Calculated properties

amorphous SiO2 with 4.1 OH per 100 Å² of surface, reaction O-H* + Al(iBu)3 → O-Al(iBu)2* + isobutane (Al(iBu)3 = triisobutylaluminium), 1.45 nm² cell / r²SCAN+rVV10 (remark: one patch of a glass that a learned potential made; the reference surface relaxed to a lower form; the slab has a lower form) / length of the new Al-O bond in the product 1.84 Å